First-principles data

the reaction O2* → 2 O* on Al/Cu-terminated η2-CuAl(001) (axes b < c < a) was studied in r²SCAN+rVV10//rev-vdW-DF2 (remark: not checked against measurements), where its reaction energy (each species adsorbed separately) equals -3.99 eV.
dissociation of adsorbed HI into H and I on the mixed Al/Co-terminated (110) surface of CoAl at a precoverage of 3.3 I per nm² (A = 0.91 nm²) was studied in r²SCAN+rVV10//rev-vdW-DF2 (remark: not checked against measurements; the slab's lower magnetic state isn't used), where its reaction energy (each species adsorbed separately) equals -2.76 eV.
the elementary step cyclo[CH(O)CHCHCHCH]* → cyclo[CCHCH(O)CHCH]* + H* on the Ir(100) surface was studied in optB88-vdW//rev-vdW-DF2 (remark: not checked against measurements), where its reaction energy (each species adsorbed separately) equals 0.40 eV.
The reaction OMe* → H2C=O* + H* (ligand's decomposition on a metal; following MeOH → OMe* + H) on clean tantalum (110) surface (surface supercell of 1.23 nm²) was studied in r²SCAN+rVV10 (remark: not checked against measurements), where its reaction energy equals -0.41 eV and its reaction energy (to the product, at the best site found) equals -0.76 eV.
Within r²SCAN+rVV10, the reaction Ga(CH3)3(g) → Ga(CH3)2* + CH3* (dissociative adsorption; Ga(CH3)2 goes to the As atom and CH3 to the Ga atom) at two top atoms that face each other across a trough (bare Ga and bare As) on clean GaAs (110) (surface supercell of 1.35 nm²) (remark: not checked against measurements) is found to have a reaction energy (from the separated reactants to the product) of -1.14 eV.
the reaction SiH2Cl2* → SiH2Cl* + Cl* on Si-terminated C54-TiSi2(111) precovered with 5.9 I per nm² (1.36 nm² cell) was studied in r²SCAN+rVV10//rev-vdW-DF2 (remark: not checked against measurements; the surface itself rearranges; the layer rearranges into a lower form than its reference; the layer has a lower arrangement that the search missed), where its reaction energy (each species adsorbed separately) equals 0.32 eV.
The etch step (*Ge)(*GeH)2GeCl + Cl(g) → (*GeH)2GeCl2 + *Ge• (Cl• breaking the Ge-Ge back bond) on Ge(110) with a full layer of H, one on each top Ge atom (cell area 1.36 nm²) was studied in r²SCAN+rVV10 (remark: not checked against measurements; without the halogen atom's spin-orbit coupling), where its reaction energy (from the separated reactants to the product) equals -1.66 eV.
the elementary step Si3H8* → SiH3SiH2* + SiH3* on the Si-terminated tetragonal MoSi2(112) slab bearing 4.0 N(CH3)2 species per nm² (A = 1.24 nm²) was studied in r²SCAN+rVV10//rev-vdW-DF2 (remark: not checked against measurements; an adsorbed state may be short-lived), where its reaction energy (each species adsorbed separately) equals -0.40 eV.
Within optB88-vdW//rev-vdW-DF2, the reaction Al(CH3)F* → Al(CH3)* + F* on Rh(100) (remark: this method puts whole depositions too far uphill) is found to have a reaction energy (each species adsorbed separately) of 0.71 eV.
Within optB88-vdW//rev-vdW-DF2, N2H4* → 2 NH2* on Cl-precovered Mo(110) (5.3 Cl/nm²) (A = 1.12 nm²) (remark: not checked against measurements) is found to have a reaction energy (each species adsorbed separately) of -2.29 eV.
Within rev-vdW-DF2//r²SCAN+rVV10, the reaction As(CH3)3(g) → As(CH3)2* + CH3* (dissociative adsorption; As(CH3)2 goes to the Sb atom and CH3 to the Ga atom) at two bonded surface atoms (bare Ga and bare Sb) on clean GaSb(110) (1.58 nm² cell) (remark: not checked against measurements; one fragment hasn't reached its own site; other bonds change too) is found to have a reaction energy (from the separated reactants to the product) of 1.16 eV.
Within optB88-vdW//rev-vdW-DF2, Ta(NH)I4* → Ta(HI)NI3* on the N-terminated ε-TaN(10-11) surface (remark: this method puts whole depositions too far uphill) is found to have a reaction energy (each species adsorbed separately) of 1.29 eV.
the reaction AlH(Cp)* → AlH* + (Cp)* on Al/Ru-terminated RuAl(110) was studied in rev-vdW-DF2 (remark: this method puts whole depositions too far uphill; an adsorbate's ring lies on the surface, and has nearly left its metal), where its reaction energy (each species adsorbed separately) equals -0.06 eV.
Within rev-vdW-DF2, *BH2 → *BH + *H over Pt(111) (remark: not checked against measurements) is found to have a reaction energy (each species adsorbed separately) of -0.72 eV.
The reaction Pb (adatom) + Ge (top layer) → Pb (top layer) + Ge (adatom) (an adatom's exchange into the top layer) on bare Ge(001)-2×1 surface (surface supercell of 2.56 nm²) was studied in HSE06-D3(BJ)//r²SCAN+rVV10 (remark: not checked against measurements), where its reaction energy equals 0.23 eV.
the reaction Al(hfac)Cl* → AlCl* + hfac* on Al/Cu-terminated θ-CuAl2(101) (hfac: hexafluoroacetylacetonate) was studied in optB88-vdW//rev-vdW-DF2 (remark: this method puts whole depositions too far uphill; the surface itself rearranges), where its reaction energy (each species adsorbed separately) equals 0.97 eV.